Computed values

KTlO2 (space group R-3m), F on O's site, in the growth that favours it most by r2SCAN with HSE06 band edges (remark: further charges may be stable) => E_form at the VBM (q = +1) -1.25 eV, E_form at the VBM (q = 0) 0.80 eV
Zn2GeSiP4 (space group I-4), Fe on Zn's site, site 2c at 0 0.5 0.25, in the growth that favours it most by r2SCAN with HSE06 band edges => E_form at the VBM (q = +2) 1.47 eV, E_form at the VBM (q = +1) 0.90 eV, E_form at the VBM (q = 0) 1.16 eV, E_form at the VBM (q = -1) 2.35 eV, E_form at the VBM (q = -2) 4.74 eV